## Au2 Cu4 La3 [C2/m, no. 12]
r2SCAN results
C_abs/V of a small sphere in water (400–700 nm): 28 μm²/μm³
C_abs/V of a small sphere in water (700–1350 nm): 3.3 μm²/μm³

## As3 Cu2 P1 Si2 [C2, no. 5]
r2SCAN results
C_abs/V of a small sphere in water (400–700 nm): 12 μm²/μm³
C_abs/V of a small sphere in water (700–1350 nm): 15 μm²/μm³

## Pd4 Sc3 Zr1 [R-3m, no. 166]
r2SCAN results
C_abs/V of a small sphere in water (400–700 nm): 28 μm²/μm³
C_abs/V of a small sphere in water (700–1350 nm): 6.7 μm²/μm³

## As1 Se1 Zr1 [P4/nmm, no. 129]
r2SCAN results
C_abs/V of a small sphere in water (400–700 nm): 11 μm²/μm³
C_abs/V of a small sphere in water (700–1350 nm): 7.0 μm²/μm³

## CaMg5Sn6 [C2/m]
r2SCAN results
C_abs/V of a small sphere in water (400–700 nm): 9.7 μm²/μm³
C_abs/V of a small sphere in water (700–1350 nm): 3.0 μm²/μm³

## Al1 Pd14 Sn1 [P4/mmm, no. 123]
r2SCAN results
C_abs/V of a small sphere in water (400–700 nm): 18 μm²/μm³
C_abs/V of a small sphere in water (700–1350 nm): 3.9 μm²/μm³

## Al1 Ru1 Th1 [Pnma, no. 62]
r2SCAN results
C_abs/V of a small sphere in water (400–700 nm): 11 μm²/μm³
C_abs/V of a small sphere in water (700–1350 nm): 3.5 μm²/μm³

## Au1 Bi6 Pd1 [R-3, no. 148]
r²SCAN+rVV10 results
C_abs/V of a small sphere in water (400–700 nm): 10 μm²/μm³
C_abs/V of a small sphere in water (700–1350 nm): 2.3 μm²/μm³

## Ba1 P2 W2 [I4/mmm, no. 139]
r2SCAN results
C_abs/V of a small sphere in water (400–700 nm): 9.7 μm²/μm³
C_abs/V of a small sphere in water (700–1350 nm): 4.3 μm²/μm³

## B3 Mg1 V1 [Cmcm, no. 63]
r2SCAN results
C_abs/V of a small sphere in water (400–700 nm): 13 μm²/μm³
C_abs/V of a small sphere in water (700–1350 nm): 3.6 μm²/μm³

## As2 S1 Sc6 Se3 [C2/m, no. 12]
r2SCAN results
C_abs/V of a small sphere in water (400–700 nm): 16 μm²/μm³
C_abs/V of a small sphere in water (700–1350 nm): 19 μm²/μm³

## Ti2PdZn [I4/mmm]
r2SCAN results
C_abs/V of a small sphere in water (400–700 nm): 18 μm²/μm³
C_abs/V of a small sphere in water (700–1350 nm): 6.4 μm²/μm³